Q: What does Boltzmann equation in r2SCAN+rVV10 give for YSi3O [P-3m1] (temperature: 300)?
A: The mean lattice thermal conductivity at 300 K by the Boltzmann equation in r2SCAN is 21.89 W/(m K), the lattice thermal conductivity in r2SCAN with dispersion forces at 300 K in the worst direction is 10.93 W/(m K), the ratio of the lattice thermal conductivity in r2SCAN with dispersion forces at 300 K in the best direction to that in the worst is 2.5, the mean width of the phonons, as a share of their frequency, in r2SCAN with dispersion forces at 300 K is 0.7 % and the share of the lattice thermal conductivity that is tunnelling between modes at 300 K by the Boltzmann equation in r2SCAN is 0.87 %.

Q: What does DFT (r2SCAN) give for SrHfV2WO11 [Cc]?
A: The shear modulus is 36 GPa and the Young's modulus is 90 GPa.